[PBE] PtZrS2Se2, atomically thin sheet, +1.5% in-plane uniaxial strain perpendicular to the shortest lattice vector (remark: doubtful): EA = 4.79 eV
[PBEsol] rhombohedral RuMgO3 (space group R-3, no. 148) (remark: doubtful: the run may have ended in a false, metastable or unconverged electronic or spin state): magnetic moment = 0.01 μB/atom
[rSCAN] TiOsP (space group P-62m), -1% biaxial strain in the (10-10) plane (remark: doubtful: the average over energy may be far from the value at the Fermi level itself, and can even change the other way): DOS near EF (about ±0.2 eV) = 0.658 states/eV per atom
[HSE06@PBE] InAl5Te3Se3, atomically thin sheet, +1% in-plane biaxial strain: calculated direct band gap = 2.394 eV